the (11-20) α-LiAlO2 surface (8.4 Å thick film) was studied in PBE+D3, where its electron affinity equals 2.26 eV.
Within r2SCAN, CaCuPt4 [Cmmm] is found to have a density of states within about 0.4 eV of the Fermi level of 0.679 states/eV per atom and an energy of mixing from CaCu5 and CaPt5 in the P6/mmm structure of -50.89 meV/atom.
Within r2SCAN, the (110) cubic Li2S surface (10.1 Å thick film) is found to have a surface energy of 0.59 J/m².
The neutral V_H defect (site 2 of 3) in Ti4H5 [P-42m] (36-site supercell, μ_H at the H-rich limit) was studied in MACE-MPA-0 (machine-learned potential), where its formation energy equals 1.05 eV.
Within PBEsol, the (110) L10 CuNi surface (5.2 Å thick film) (remark: doubtful) is found to have a density of states within about 0.2 eV of the Fermi level of 1.765 states/eV per atom.
The Ga_Ge defect in briartite (Cu2FeGeS4) (substituted fraction x = 1/4) was studied in PBEsol, where its substitution energy equals -0.80 eV.
Experiment gives CdS (P63mc) an electron affinity of 4.5 eV (n-type). the (001) rock-salt CdS surface (16.2 Å thick film) was studied in HSE06, where its electron affinity equals 4.40 eV.
Within EAM (force field), MoAg [P2_1/m] (remark: doubtful) is found to have a shear modulus (Hill average) of 37.06 GPa, a Young's modulus (Hill average) of 101.2 GPa, a Poisson's ratio (Hill average) of 0.365, a longitudinal speed of sound in a polycrystal of 4.239 km/s, a transverse speed of sound in a polycrystal of 1.956 km/s and an elastic Debye temperature of 252.8 K.